First-principles data

1T-platinum ditelluride, Ti<sub>Pt</sub>, 16.7% Ti doping by r²SCAN -> DOS near E<sub>F</sub> (about ±0.4 eV) 0.358 states/eV per atom, spin polarisation near the Fermi level 24.00 %, total magnetization of the cell 0.616 μB, largest atomic spin magnetic moment 0.580 μB
titanium tantalum oxide TiTaO<sub>4</sub> (P2<sub>1</sub>/c) by PBEsol+DMFT -> largest long-lived d-shell local moment in the paramagnetic state 0.912 μB, largest instantaneous d-electron local moment 1.341 μB